Crystal & Symmetry & System & Method & Result \\
\hline
aluminium monotelluride & Fm-3m & +1.5% [001] uniaxial strain & HSE06 hybrid DFT & average volume per atom 25 Å^3/atom \\
CsCuC$_2$ & P4$_2$/mmc & [110] axis strained by +1.5%, remaining dimensions unchanged & HSE06 hybrid DFT & calculated bandgap energy 2.9 eV \\